DFT results

Formula; System; Functional; Remark; E_bind (> 0 if bound) relative to interstitial H 4.3 Å into amorphous SiO2, EF at VBM (a-Al2O3) [eV]
O vacancy with added H near the amorphous Al2O3/amorphous SiO2 interface; depth in a-Al2O3 = 1.2 Å, relative to interface 2; r²SCAN; "one site in one model; a lower structure may be missing; the passivant doesn't stay bonded at the defect; includes a wider rearrangement of the stack; an unsure charge correction; not checked against measurements"; -0.45